{"compound": "interstitial O in amorphous In-Ga-Zn oxide (In:Ga:Zn = 1:2:1)", "system": "at a site where it rests at charge 0 as a peroxide ion, with O bonded to Zn at 2.04 Å, Zn at 2.04 Å, Zn at 2.05 Å, and O bonded to Ga at 2.01 Å, In at 2.20 Å", "method": "HSE06 hybrid DFT", "remark": "a learned potential made the glass; not checked against measurements, and a related check on crystals missed; a single hole may be bound too weakly; one site in one model; includes a lasting rearrangement of the glass", "effective electron correlation energy (U) [eV]": -0.98}
{"compound": "O interstitial in amorphous In-Ga-Zn-O (In:Ga:Zn = 5:1:3)", "system": "at a site where it rests at charge 0 as a peroxide ion, with O bonded to In at 2.15 Å, In at 2.15 Å, Ga at 2.33 Å, and O bonded to Ga at 1.91 Å, In at 2.51 Å", "method": "HSE06 hybrid DFT", "remark": "a learned potential made the glass; not checked against measurements, and a related check on crystals missed; a single hole may be bound too weakly; one site in one model", "effective electron correlation energy (U) [eV]": -0.61}
{"compound": "O vacancy in the near-interface region of a SiO2/Si3N4 heterostructure", "system": "d = 2.6 Å from interface 2 into a-SiO2, local coordination 2 × Si", "method": "HISS", "remark": "one site in one model; not converged with the cell's size; the same calculation in HSE06 missed its lab check", "effective Hubbard correlation energy U of the defect at charge +1 [eV]": -1.13}
{"compound": "interstitial O in amorphous InGaZnO4", "system": "at a site where it rests at charge 0 as a peroxide ion, with O bonded to Ga at 1.86 Å, and O bonded to Zn at 2.01 Å, In at 2.15 Å", "method": "HSE06 hybrid DFT", "remark": "a learned potential made the glass; not checked against measurements, and a related check on crystals missed; a single hole may be bound too weakly; one site in one model", "effective electron correlation energy (U) [eV]": -0.87}
{"compound": "nitrogen incorporated in place of oxygen in an amorphous In-Zn-O network (In-to-Zn ratio of 1 to 2)", "system": "parent site O, CN = 3: Zn (1.88 Å), In (2.03 Å), In (2.05 Å)", "method": "HISS", "remark": "a learned potential made the glass; not checked against measurements, and a related check on crystals missed; a single hole may be bound too weakly; one site in one model", "effective electron correlation energy (U) [eV]": 0.40}
{"compound": "C_Si near the interface of SiO2 with the polar (0001) and (000-1) faces of 4H-SiC", "system": "5.8 Å into 4H-SiC from interface 1 (Si face, (0001), 4H-SiC/SiO2), site bonded to 4 C", "method": "r2SCAN meta-GGA", "remark": "one site in one model; the same calculation in HSE06 missed its lab check", "effective Hubbard correlation energy U of the defect at charge 0 [eV]": 3.46}
{"compound": "nitrogen-on-oxygen substitutional defect in amorphous indium-gallium-zinc oxide (In:Ga:Zn molar ratio of 2:1:2)", "system": "parent site O, CN = 3: Zn (1.97 Å), In (2.04 Å), In (2.09 Å)", "method": "HISS", "remark": "a learned potential made the glass; not checked against measurements, and a related check on crystals missed; a single hole may be bound too weakly; one site in one model", "effective electron correlation energy (U) [eV]": 1.33}
{"compound": "nitrogen incorporated in place of oxygen in an amorphous In-Zn-O network (In-to-Zn ratio of 1 to 3)", "system": "O site with initial bond lengths O–In = 2.08, 2.11, 2.35 Å and O–Zn = 2.15 Å", "method": "r2SCAN meta-GGA", "remark": "a learned potential made the glass; not checked against measurements, and a related check on crystals missed; a single hole may be bound too weakly; one site in one model", "effective electron correlation energy (U) [eV]": -0.47}